## HfZrO4 (Pc), Hf-site Pt, overall spin moment 0 μB when the defect charge is -2, 1 μB when it is -3, metastable arrangement when it is -2
DD-r2SCAN results
remark: it has rearranged away from the named sites; one charge is never the lowest (negative U); such values missed their lab check
vertical emission energy for recombination of a conduction band electron with the defect in charge state -2: 0.13 eV
vertical optical transition energy for electron ionization at q = -3: 3.73 eV

## wz-AlN containing Mg and Hf at overall cation-site fractions of 12.5% and 12.5%, with the dopants arranged in unbroken columns along [0001], variable-cell relaxation to zero stress, Al36Mg6Hf6N48 supercell
r²SCAN results
longitudinal acoustic velocity along c (open circuit): 8.59 km/s

## an adlayer of NO on Si/Ti-terminated C54-TiSi2(131) (axes a < b < c), 1.11 nm² cell
RPBE//rev-vdW-DF2 results
remark: not checked against measurements
average adsorption energy per adsorbate at a coverage of 0.9 nm⁻² (negative if bound): -2.93 eV
average adsorption energy per adsorbate at a coverage of 3.6 nm⁻² (negative if bound): -2.52 eV
average adsorption energy per adsorbate at a coverage of 5.4 nm⁻² (negative if bound): -2.15 eV
average adsorption energy per adsorbate at a coverage of 10.9 nm⁻² (negative if bound): -1.42 eV

## Si3N4 on the polar faces of Al0.25Ga0.75N, N vacancy (charge +3; 1.8 Å into the amorphous Si3N4 from the interface at the N face (000-1) of Al0.25Ga0.75N; nearest its centre are Si at 2.1 Å, N at 2.7 Å and N at 2.7 Å) in a stack
PBEsol on HSE06 geometries results
remark: atoms' shifts narrowly missed their lab check; one small model of the interface
defect-induced initial-state ΔE_B(Si 2p) for one atom at a distance of 2.1 Å from the defect center: 1.68 eV
initial-state N 1s BE shift due to the defect for the atom with the lower of 2 distinct values 2.7 Å from its center: 1.43 eV
initial-state N 1s BE shift due to the defect for the atom with the higher of 2 distinct values 2.7 Å from its center: 1.55 eV
defect-induced initial-state ΔE_B(N 1s) for one atom at a distance of 2.8 Å from the defect center: 1.53 eV
defect-induced initial-state ΔE_B(Si 2p) for one atom at a distance of 2.8 Å from the defect center: 1.72 eV
defect-induced initial-state ΔE_B(N 1s) for one atom at a distance of 3.0 Å from the defect center: 1.20 eV

## (10-13)[1-210] symmetric tilt grain boundary in hcp Re
PBEsol results
remark: not checked against measurements
work of separation per unit area: 6.79 J m⁻²

## an intermediate of the gas-phase ligand exchange InCp + AlCl3 → InCl + AlCpCl2, singlet, with both the old and the new bonds
PW6B95-D3(BJ)//ωB97X-D3(BJ) results
remark: not checked against measurements
ΔH_298 with respect to the isolated reactants: -90.0 kJ/mol

## initially clean Ir(111) after adsorption of 7.9 I atoms per nm², removal of one surface atom as IrI3(g), cell area 0.76 nm²
rev-vdW-DF2//r2SCAN+rVV10 results
remark: not checked against measurements; an upper bound
lowest removal energy found among the sites, with any ligands supplied by the surface: 5.34 eV

## reaction intermediate for cleavage of the Ga–O bond in Ga(OH)2(H2O)-OGa(OH)2(H2O) (Ga2O3 cluster model) by HCl in aqueous solution, 3 further explicit waters, etchant at 1 mol/L, its parts already together, a path on which the metal first binds the new group; at this point: with the bond whole and a new group other than water on the metal
ωB97M-V/SMD//B3LYP-D4 results
WBI of the Ga–O bond to the leaving group: 0.50
central Ga atomic charge (IAO): 1.24 e
IAO charge on the leaving O: -0.83 e
Ga-Cl WBO (newly formed bond): 0.84

## gas-phase reaction Zr(vinyl)Cl3 → ZrCl3 + vinyl
ωB97M(2)//PBE0-D3(BJ) results
remark: not checked against measurements
bond dissociation enthalpy at 298 K: 332.3 kJ/mol

## HfO2:Ti (Pca2₁, Ti on 3.12% of cation sites), fully relaxed, one Hf31TiO64 SQS, uniform shift-across (SA) switching path through Pbcm, O passing through the cation planes
r²SCAN results
remark: not checked against measurements
ferroelectric switching barrier: 174.0 meV per formula unit
energy offset of the reversed-polarization state from the starting state, without dopant migration: 0.0 meV per formula unit
half of the polarisation reversal 2P_s along the c-axis: 69.9 μC/cm²

## SrNiGe (Pnma), r²SCAN meta-GGA geometry, axes labelled c, a, b from longest to shortest
r2SCAN+SOC + Boltzmann transport with a constant mean free path results
remark: the same calculation in r2SCAN missed its lab check; so anisotropic that a polycrystal's value can lie far from the mean
low-field ordinary Hall constant at 295 K for a field applied along the a direction (positive if hole-like): -1.39 ×10⁻¹⁰ m³/C
weak-field ordinary Hall coefficient at 295 K with the magnetic field along the b axis: -2.17 ×10⁻¹⁰ m³/C
ordinary weak-field Hall coefficient at 295 K with the field along the c axis (negative for electron-like carriers): -5.04 ×10⁻¹⁰ m³/C
directionally averaged low-field Hall coefficient R_0 at T = 295 K: -2.87 ×10⁻¹⁰ m³/C

## Al/Sc-terminated Al3Sc(111) with adsorbed CH3Cl
optB88-vdW//rev-vdW-DF2 results
remark: the same calculation in rev-vdW-DF2 missed its lab check
E_ads (negative if bound): -0.64 eV
formation energy referenced to gas-phase CH4, HCl and H2: 0.19 eV

## SeH(g) + e⁻ → Se⁻(g) + H(g)
ωB97M-V//ωB97X-D3(BJ) results
remark: not checked against measurements
thermochemical threshold at 0 K: 1.21 eV

## (111) surface of silicon with every outermost atom terminated by a single hydrogen atom, etch step (*Si)3Si• + CH2F2(g) → (*Si)3SiF + CH2F(g) (the dangling bond taking F from CH2F2), in-plane cell area of 1.15 nm²
r2SCAN+rVV10 results
remark: this method missed its lab check on barriers; semilocal DFT tends to lower or remove radicals' barriers
activation energy E_a with respect to the adsorbed reactant state: 0.97 eV
ΔE_TS vs. isolated reactants: 0.79 eV
reverse activation energy relative to the adsorbed products: 1.60 eV
effective barrier (largest energy rise from an earlier to a later state along the pathway, including desorption): 0.97 eV

## Si28B24N54C8H10 model of amorphous SiBCN with 8 at.% hydrogen, reaction B-N + H2O → B-OH + H-N of one molecule with one B-N bond, product structure, from one representative bond of length 1.43 Å between the attacked B (bound to 3 N) and the departing N (bound to 3 B, at 111° and 123° to the bond)
r2SCAN+rVV10 results
remark: the glass is a bond-switching model; the attacked bond doesn't fully break
q_Bader(attacked B): 2.33 e
net atomic charge of the leaving N from Bader analysis: -1.96 e
partial charge (Bader) on the molecule's O: -1.44 e
QTAIM charge of the transferred H atom: 0.43 e

## CH(ads) → C(ads) + H(ads) on Rh(111) covered with 6.0 I atoms nm⁻², A = 1.01 nm²
optB88-vdW//rev-vdW-DF2 results
remark: not checked against measurements
reaction energy at infinite separation of the adsorbed species: 0.76 eV

## bare Cu(111) surface, reaction Hf(NMe2)4 → C8H23HfN4* + H* (by C-H scission; Hf(NMe2)4 = tetrakis(dimethylamido)hafnium) at a full inhibitor layer of benzenethiol (bound by PhSH → C6H5S* + ½ H2; 5.4 per nm²), less one molecule per cell,, supercell area of 1.48 nm²
rev-vdW-DF2//r2SCAN+rVV10 results
remark: not checked against measurements; a higher saddle may lie on the way; a surface atom is drawn up, over an unknown barrier; an unconfirmed saddle; the inhibitors move aside, over an unknown barrier
saddle-point energy relative to the isolated reactants: 2.36 eV
reaction barrier from the adsorbed state: 2.93 eV

## NiAl (Pm-3m), free-standing 1.29 nm diameter [100] nanowire, 32 atoms per repeat, as Al16Ni16, 300 K, current along the wire
RPBE on rescaled r2SCAN geometries results
remark: not checked against measurements
ballistic conductance at -0.2 eV relative to the Fermi level: 16.8 G₀
ballistic conductance at -0.1 eV relative to the Fermi level: 16.6 G₀
ballistic conductance at +0.1 eV relative to the Fermi level: 13.7 G₀
ballistic conductance at +0.2 eV relative to the Fermi level: 13.5 G₀

## the reaction CHCHCCHCH* → CHCHC* + C2H2* on Mo(110)
harmonic transition-state theory on optB88-vdW//rev-vdW-DF2 results
remark: the same calculation in rev-vdW-DF2 missed its lab check on barriers
log10 of the forward rate coefficient in s⁻¹ at 200 °C: 6.4
log10 of the forward rate coefficient in s⁻¹ at 300 °C: 7.6
log10 of the forward rate coefficient in s⁻¹ at 400 °C: 8.4
log10 k_b (s⁻¹ per site, unit coverages) at 300 °C: 1.0

## Mo2N (I41/amd), Cu diffusion by exchange with a vacancy, occupying the Mo lattice site, associated with a missing Mo atom
RPBE on r2SCAN geometries results
remark: the same calculation in r2SCAN missed its lab check; the host's order may not be its lowest; the perfect host can distort, which makes this less sure; the ideal crystal is unstable in this method; may not be converged with the cell's size
extrinsic diffusion activation energy (fixed vacancy concentration): 2.72 eV

## MoSi2 (I4/mmm), C11b structure, uniaxial [100] tension superimposed on a constant hydrostatic tensile stress of 2 GPa, other stress components relaxed, stress and strain relative to the hydrostatic state
r²SCAN results
length of the most stretched Si–Si bond at 12.5% tensile strain: 2.742 Å

## gaseous Ge(vinyl), name: vinylgermanium
ωB97M-V//ωB97X-D3(BJ) results
cation relaxation energy (E_relaxed − E_neutral geometry): -0.16 eV
E(anion//anion) − E(anion//neutral): -0.12 eV

## reaction Mo(C2H4)(CO)2(g) + e⁻ → Mo(CO)2⁻(g) + C2H4(g)
CCSD(T)//ωB97X-D3(BJ) results
remark: not checked against measurements; some of this molecule's thresholds have a large triples correction
thermochemical threshold at 0 K: 0.52 eV

## amorphous Si3N4 with NH2 and NH surface densities of 4.3 and 4.3 nm⁻², respectively, C atom (bonded to H, N and C; one of 2 alike) of intact adsorbed pyridine, surface coverage 0.86 nm⁻²
PBEsol ΔSCF on r2SCAN+rVV10 geometries results
remark: not checked against measurements; one small patch, and a learned potential made the glass; the surface is metastable, as it has a lower form; less sure, as electrons probably drifted into a level that the hole pulls down
core-level C 1s binding-energy shift (relative to C bonded to H, N and C in gaseous pyridine): -1.25 eV

## amorphous InGaZnO4 of low density (4.75 g/cm³), Zn atom (bonded to 3 O; 3.98 Å from the defect) at an O vacancy (charge +2; the missing O was bonded to 1 In, 1 Ga and 1 Zn; nearest metals In at 2.3 Å, Zn at 2.4 Å, Ga at 2.7 Å, Zn at 2.9 Å and Zn at 3.5 Å)
LAK on r2SCAN geometries results
remark: such values missed their lab check; a learned potential made the glass; includes a lasting rearrangement of the glass
C_Q(⁶⁷Zn): 57.2 MHz

## gaseous TiF3(NH3), name: amminetrifluorotitanium
r2SCAN-D4//ωB97X-D3(BJ) results
remark: not checked against measurements; a ground state's spin is unsure
adiabatic electron affinity EA_ad (anion fragments into a weakly bound complex): 0.25 eV
anion vertical detachment energy (anion consists of loosely bound fragments): 1.37 eV

## wurtzite AlN with Sc on 16.7% of the cation sites, (0001) film at +2% biaxial strain, one quasi-random Al40Sc8N48 cell, lowest unconstrained path found for polarization reversal in 48 formula units
r2SCAN+rVV10 results
remark: not checked against measurements
ferroelectric switching barrier: 67.6 meV per formula unit

## gas-phase EI fragmentation pathway In(O)H + e⁻ → InH + O⁺ + 2e⁻
r2SCAN-D4//ωB97X-D3(BJ) results
remark: not checked against measurements
thermochemical threshold at 0 K: 17.27 eV

## product complex (PC) for the abstraction WOCl4(g) + SiH3(g) → WOCl3(g) + SiH3Cl(g), doublet state
PW6B95-D3(BJ)//ωB97X-D3(BJ) results
remark: not checked against measurements; strong spin-orbit coupling is left out
ΔH_298 with respect to the isolated reactants: -204.8 kJ/mol

## low quartz (SiO2), pair made of O-site N and the Cu interstitial, charge -1, spin 1/2, about C1 symmetry, nucleus: O with 2 Si at 1.59 to 1.65 Å, 3.7 Å from the atom with the most spin
DD-PBE0 on HSE06 geometries results
remark: this charge is never the stable one
¹⁷O isotropic hyperfine coupling constant: -8.80 MHz
b(¹⁷O) in A∥ = a + 2b: -1.37 MHz
C_Q(¹⁷O): -5.59 MHz
Voronoi atomic spin population ρ: 0.008 electrons

## AbA/CaC/AcA/CaC polytype of 4-layer MoSe2, stacking written from the bottom layer up, anion sites capitalized
LDA results
remark: not checked against measurements
VBM energy with the top-side vacuum level set to zero: -5.194 eV
vacuum-aligned CBM (top-side vacuum reference): -4.355 eV

## cubic Sc2O3 (Ia-3), interstitial Al
DD-RSH-CAM results
nearest-neighbour Al–O distance, charge state +3: 1.71 Å
nearest-neighbour Al–O distance, charge state 0: 1.80 Å
nearest-neighbour Al–O distance, charge state -1: 1.75 Å